First-principles data

Ca2NiF6 (P4_2/mnm)
functional: r2SCAN+U
average Bader volume of Ca: 11.8 Å³
average Bader volume of Ni: 9.1 Å³
average Bader volume of F: 15.7 Å³

La2RuGa6 (Fm-3m)
functional: DFT-r2SCAN
average Bader volume of La: 21.9 Å³
average Bader volume of Ru: 21.2 Å³
average Bader volume of Ga: 19.1 Å³

Cs2Sr(CO3)2 (R-3m)
functional: DFT-r2SCAN
average Bader volume of Cs: 32.9 Å³
average Bader volume of Sr: 17.3 Å³
average Bader volume of C: 3.5 Å³
average Bader volume of O: 16.9 Å³

YRhCuAu (Pmmm)
functional: DFT-r2SCAN
average Bader volume of Y: 13.0 Å³
average Bader volume of Rh: 19.2 Å³
average Bader volume of Cu: 13.9 Å³
average Bader volume of Au: 21.5 Å³